Simulation summary

PET-MAD-S 1.6 (machine-learned potential) gives GaPbTlF6 (No. 143) a mean atomic volume of 16 A^3/atom.
r²SCAN gives Mn3MgSe3Te (No. 156) (remark: not the ground state; without LO-TO splitting) a highest phonon wavenumber at q = 0 (without LO–TO splitting) of 292 cm-1.
LDA gives SnPdPtMg (No. 216) (keeping the MgPtPdAl lattice) a mean density of states in a window of roughly ±0.2 eV centred on E_F of 0.314 states/eV per atom and an average electron speed at the Fermi level of 10.28 10⁵ m/s.
rev-vdW-DF2 predicts that ZnAg2Sr (No. 166) has a mean atomic volume of 24 A^3/atom.
HSE06 predicts that PdV4Si5 (No. 123) has a mean atomic volume of 13 A^3/atom.
PET-OMat-S (machine-learned potential) gives β-MoB (No. 63) (-0.5% biaxial strain parallel to (010)) a lowest Γ-point phonon frequency excluding acoustic modes (imaginary reported as negative) of 207.8 cm-1.
HSE06 gives ordered KLiSe0.5Te0.5 (No. 99) a mean atomic volume of 27 A^3/atom.
PBEsol gives Pb9Gd2La (No. 164) a formation enthalpy of -0.4 eV atom⁻¹.
PBEsol predicts that AuFeF6 (No. 148) (remark: without LO-TO splitting) has a highest phonon wavenumber at q = 0 (without LO–TO splitting) of 504 cm-1.
r²SCAN predicts that Fe4Y4B3C (No. 107) has a mean atomic volume of 16 A^3/atom.
HISS predicts that Al2Ru (No. 139) ([001] axis strained uniaxially by +0.75%) has a mean atomic volume of 14 A^3/atom.
r2SCAN+rVV10 gives Rh2SrGeP (No. 107) a mean atomic volume of 18 A^3/atom.
r²SCAN predicts that CaSrNCl (No. 160) (remark: without LO-TO splitting) has a highest phonon wavenumber at q = 0 (without LO–TO splitting) of 418 cm-1.
PBEsol gives Ru2BaS4O2 (No. 5) a mean atomic volume of 20 A^3/atom.
HSE12 gives CuPt4 (No. 139) a mean density of states in a window of roughly ±0.2 eV centred on E_F of 0.834 states/eV per atom.
GFN1-xTB (tight binding) predicts that WNbSSe3 (No. 156) (biaxially strained by +1.6% in the (0001) plane, cell otherwise fixed) (remark: doubtful: it relaxed to a cell whose proportions differ from the given one's by over 8%; without LO-TO splitting) has a highest phonon wavenumber at q = 0 (without LO–TO splitting) of 313 cm-1.